the [La(C6H4O2)(OH)(H2O)4] species in an aqueous medium (distorted pentagonal bipyramidal, singlet, ligand bound by 2 phenolic O; ligand, in any protonation state: catecholate) was studied in ωB97M-V/SMD//B3LYP-D4 with no outer waters, where its lowest Wiberg bond order from La to the ligand's phenolic O equals 0.39, its highest Wiberg bond order from La to the ligand's phenolic O equals 0.40, its WBI(La–OH) equals 0.72, its min. La–O(aqua) Wiberg bond order (WBO) equals 0.19 and its max Wiberg BO for La–aqua bonds equals 0.22.